Calculated properties

Q: What does r2SCAN meta-GGA give for sodium cobalt chromium sulfide (NaCo3CrS5) (space group Cm)?
A: The density is 3.83 g/cm³, the energy above competing phases is 24 meV/atom and the cohesive energy is 4.14 eV/atom.

Q: What does r2SCAN+rVV10 give for cesium palladium fluoride (CsPdF5) (space group P21)?
A: The net magnetic moment is 0.00 μB/atom.

Task: estimate the r2SCAN0 result for LiB3O5 (space group P1).
Answer: computed least direct gap 9.98 eV, density 2.79 g/cm³ and energy above competing phases 74 meV/atom
In the lab, LiB3O5 (Pna21) shows a band gap of 7.75 eV (298 K, direct) and a density of 2.474 g/cm³ (single crystal).

Q: What does r2SCAN+rVV10 give for CaIBr (space group Imma)?
A: The formation energy is -2.03 eV/atom.

Q: What does a learned potential, harmonic, on a structure that the potential relaxed and DFT didn't give for Al(SeO3)Br·6H2O (space group R3)?
A: The lowest optical phonon at Γ (negative if imaginary) by a learned potential is 67 cm⁻¹, the highest phonon at Γ without the LO shift by a learned potential is 3617 cm⁻¹, the lowest phonon among the waves that double the cell (negative if imaginary) by a learned potential is 19 cm⁻¹, the most imaginary phonon (negative, or 0 if there is none) by a learned potential is 0 cm⁻¹, the top of the phonon spectrum by a learned potential is 3687 cm⁻¹ and the mean phonon frequency by a learned potential is 1022 cm⁻¹.

Task: estimate the r2SCAN+rVV10 result for Ti(SeO3)2 (space group P-3).
Answer: net magnetic moment 0.00 μB/atom

Task: estimate the r2SCAN meta-GGA result for the Mg-Ir-Al compound MgIrAl (space group Fdd2).
Answer: net magnetic moment 0.00 μB/atom

Task: estimate the r2SCAN+U result for barium hafnium molybdenum oxide (Ba2HfMoO6) (space group I4/mmm).
Answer: bulk modulus 173 GPa

Q: What does r2SCAN with independent particles and G0W0's gap, where absorption reaches 1 per μm give for Li4ZrTiO6 (space group C2) (gap: G0W0, wavelength: 589, thickness: 500) (remark: 0.39 eV above the gap)?
A: The photon energy at which absorption reaches 1 per μm is 5.62 eV.

Task: estimate the r2SCAN+rVV10 result for lead magnesium fluoride (Pb2MgF6) (space group R3).
Answer: volume 14.7 Å³/atom

Q: What does HSE06 hybrid DFT give for Ag2Fe2TeSe3 (space group C2)?
A: The largest atomic moment is 3.71 μB and the magnetisation is 0.00 T.

Task: estimate the r2SCAN meta-GGA result for La2SnO2S3 (space group Pnma).
Answer: volume 20.8 Å³/atom